DFT results

The band of the antisymmetric deformation of CH3 bonded to N (mixed with the antisymmetric deformation of CH3 bonded to C; scissor of CH2 bonded to C and N; 4 modes per cell) at the reacting site before the step (O)2Hf(NEtMe)2* + H2O → (O)2Hf(NEtMe)(OH)* + HNEtMe (earlier: Hf(NEtMe)4 binds at O-H and loses NEtMe as HNEtMe, then the grafted group loses NEtMe as HNEtMe to another O-H) on amorphous SiO2 surface carrying 4.1 × 10¹⁴ OH/cm² (cell covering 1.5 square nanometres) was studied in rev-vdW-DF2 (remark: not checked against measurements; one small patch, and a learned potential made the glass), where its out-of-plane IR intensity per cell equals 6.4 km/mol.